Computed values

Al7BN8 [P3m1] by r2SCAN+rVV10 (remark: doubtful: it includes the strain energy of another functional's geometry) -> mixing enthalpy with respect to P63mc AlN and P63mc BN 112.6 meV per atom